Formula & Symmetry & Case & Theory & Remark & Result \\
\hline
ZrSe$_{3}$ & P2$_{1}$/m & neutral Zr-site vacancy (V$_{Zr}$), zirconium-rich, 32 atoms/cell & LDA & doubtful: it includes the strain energy of another functional's geometry & defect formation energy 6.82 eV \\
InGaAsBi & Pmm2 & Sn on the In site (Sn$_{In}$), 12.5% Sn doping & LDA & - & density of states within about 0.4 eV of the Fermi level 0.157 states/eV per atom \\